First-principles data

rVV10 gives a neutral iodine vacancy (1-fold site) in triclinic MnI₄ in No. 2 (30-atom cell) a mean outward shift of the defect site's first shell of neighbours of 0.314 Å and a largest shift of a host atom of 0.319 Å.